First-principles data

formula & symmetry & case & method & result \\
\hline
Ta$_{2}$W$_{2}$MoN$_{5}$ & P3m1 & neutral Ta vacancy (site 1 of 2), 40-atom cell & BLYP & density of states within about 0.4 eV of the Fermi level 0.417 states/eV per atom \\
ZnAl6 & R-3m & Fe substituting for Al (site 1 of 3), 1 in 24 & PBE & density of states within about 0.4 eV of the Fermi level 0.421 states/eV per atom; spin polarisation near the Fermi level -9.49 %; net spin moment of the cell 1.656 μB; largest spin moment on one atom 1.779 μB \\
CoNiSi4 & R-3m & Au substituting for Ni, 1 in 4 & PBE & density of states within about 0.4 eV of the Fermi level 0.188 states/eV per atom \\
TaWS$_{3}$Se & P3m1 & - & r²SCAN+rVV10 & density of states within about 0.4 eV of the Fermi level 0.341 states/eV per atom \\